* an O vacancy with added 2 H near the interface of amorphous Al2O3 on amorphous InGa3Zn2O8, 5.2 Å into the amorphous Al2O3 from interface 1: r2SCAN meta-GGA (remark: one site in one model; a lower structure may be missing; not checked against measurements) binding energy relative to 2 separated H interstitials 4.1 Å deep in amorphous Al₂O₃ (positive for binding), with the Fermi level at the a-InGa₃Zn₂O₈ CBM 0.69 eV
* monoclinic ZrO2 [P21/c], C on O's site next to Ti on Zr's site, charge +2, at a 3-fold site of O, C1 symmetry, local vibrational mode: the only one: r2SCAN meta-GGA (remark: its lab check passed, but had no case like this) harmonic isotope shift ν(¹³C) − ν(¹²C) for substitution of the defect C atom -23.0 cm⁻¹
* amorphous InGaZnO_x (In/Ga/Zn molar ratio 1/3/2), O atom (bonded to 2 In, 1 Ga and 1 Zn; 3.51 Å from the defect) at interstitial H (charge -1; as H on metal; nearest metals In at 1.7 Å, Zn at 1.9 Å, Ga at 2.3 Å, Ga at 2.9 Å and In at 3.3 Å): HSE06 on r2SCAN geometries (remark: such values missed their lab check; a learned potential made the glass; usually not the lowest form at this charge) C_Q (e²qQ/h) of ¹⁷O -2.88 MHz
* 2H-MoSe2 (P63/mmc) with Cl on 6.25% of the Se sites (2.0×10²¹ cm⁻³), bulk layered crystal, periodic array of neutral dopants, at the undoped r2SCAN+rVV10 lattice: r2SCAN on r2SCAN+rVV10 geometries (remark: not checked against measurements) Δ_SOC(EF − EC) for the undoped host with rigid bands at the same electron concentration n -0.002 eV